crystal	symmetry	system	method	remark	formation energy with Fermi level in mid gap [eV]
monoclinic LiBa2ReN4	P21/m, monoclinic	lanthanum-for-barium substitution, Wyckoff position 2e (0.76, 0.25, 0.95), at the chemical potential limit most favorable to the defect	r2SCAN with HSE06 band edges	further charges may be stable	-0.84